Simulation summary

v2-sregTM run on AuBi₂As, (112̄0)-oriented film, thickness ≈ 10 Å, indices referred to the ordered cell finished: E_vac − E_F = 4.35 eV